Crystal & Space group & Case & Method & Remark & Result \\
\hline
MoC on the HfO$_2$/SiO$_2$ bilayer dielectric (2.5 nm/0.7 nm) with 1 niobium atom(s) at the contact plane and 2 scandium atom(s) at the cap plane & - & - & PBEsol rigid separation & - & interfacial separation energy 5.44 J m⁻² \\
crystal of CuI grown at anion share 1 and a temperature of 150 °C, with zinc doping of 10^15 per cm³ & - & - & VASP (PBEsol with hybrid band edges) & - & base-10 logarithm of the hole concentration per cm³ 18.84; thermal ionisation energy of the acceptor 0.150 eV; log10 of the compensating charge concentration in cm⁻³ 15.21 \\
TiBiO$_3$Br & #12 & - & optB86b-vdW & - & mass density 6.24 g/cm3; E$_{compound}$ − E$_{competing}$ phases 41 meV/atom \\
Pb$_4$Rh$_4$Sr$_3$ & #139 & - & GGA-PBE & - & E$_{form}$ -0.34 eV per atom \\
AcBi2O4I & P4/mmm & - & r²SCAN+D4 & - & mass density 8.66 g/cm3 \\
PbAs$_2$O$_6$ & #162 & - & a calculation of effective masses (r²SCAN on HSE06+D3's structure, without spin-orbit coupling) & - & minimum eigenvalue of the hole effective-mass tensor 0.38 m0; largest principal effective mass of holes 0.95 m0; splitting between the top two valence bands at the VBM 1.67 eV; minimum energy separation to the next conduction band for states near the CBM 2.04 eV; minimum VB1–VB2 splitting over states near the VBM 1.47 eV \\
MgGeTeO$_6$ & #163 & - & HSE & - & computed direct band gap 4.85 eV; computed band gap including spin-orbit coupling 4.77 eV \\
AlBe$_2$LiO$_4$ & #166 & - & HSE & - & computed band-gap energy 9.02 eV \\
BaAgAs & P4/nmm & - & r²SCAN & - & computed band-gap energy 0.12 eV \\
BaIn3I5 & Cmcm & - & r²SCAN+rVV10 & - & net magnetic moment μ 0.00 Bohr magnetons per atom \\
30% SnSe-alloyed SnS:Na (N_Na = 10^19.6 cm⁻³, T$_{growth}$ = 300 °C, anion share = 1) & - & - & VASP (PBEsol) & in holes, at the solubility limit & log10 of the doping limit per cubic centimeter 20.16 \\
WS2 with 10% MoS2, doped with 10^20.55 cm⁻³ Nb, grown at 1100 °C with anion share 0.85 and 10^−2 bar of hydrogen, annealed at 500 °C & - & - & VASP (PBEsol) & hydrogen from H2 or its compound with the anion, whichever gives it the lower chemical potential & base-10 logarithm of the hole concentration per cm³ 20.55; base-10 logarithm of the equilibrium solubility in cm⁻³ 20.95; supersaturation of the dopant -0.317 eV \\
antiperovskite SnBa$_3$O & #221 & - & HSE & - & computed band-gap energy 0.00 eV \\
Sr$_4$P$_6$N$_{12}$S & #217 & ion: Cu, by: interstitial, directions: 1 & r²SCAN (on a learned potential's structures, which DFT didn't relax again where its forces were small, with any size correction from that potential's own relaxations) & - & E$_m$(Cu_i) 2.65 eV \\
SrBaLi$_2$Sb$_2$ & #31 & - & r²SCAN & - & r2SCAN electronic dielectric constant 8.89 \\
CoUGe$_3$ & #107 & - & r²SCAN & - & maximum on-site magnetic moment 2.45 μ_B; μ$_{0M}$ 0.00 T; Fermi-level spin polarization magnitude 0.0 %; energy of the lowest non-ferromagnetic order relative to the ferromagnetic state -16 meV per magnetic atom \\
TlBiO2 & C2/c & - & HSE & - & computed band-gap energy 1.76 eV \\
SiBS3 & P-3 & - & r²SCAN & - & r2SCAN electronic dielectric constant 5.11 \\
InBeF$_3$ & #61 & - & r²SCAN+rVV10 & - & net magnetic moment μ 0.00 Bohr magnetons per atom \\
BiMg$_2$I & #122 & H interstitial (H$_{\mathrm{i}}$) & the study of a defect (r²SCAN+rVV10, against HSE06's band edges, with one trapped carrier's self-interaction removed) & - & energy of formation of the defect with the Fermi energy at the gap centre, in the growth limit that favours it 1.09 eV \\
Mg$_3$PN & #62 & - & r²SCAN & - & E$_{form}$ -0.89 eV per atom \\
LaCoSi & P4/nmm & - & GGA-PBEsol & - & mass density 6.55 g/cm3; density of states at the Fermi level 0.44 per eV per atom \\
RhCaSi$_3$ & #107 & (100) surface plane & r²SCAN & - & E$_{surf}$ 1.05 J m⁻² \\
LaScGe & I4/mmm & - & r²SCAN+rVV10 & - & mass density 5.51 g/cm3; E$_{compound}$ − E$_{competing}$ phases -37 meV/atom; atomisation energy per atom 5.01 eV per atom; density of states at the Fermi level 0.51 per eV per atom \\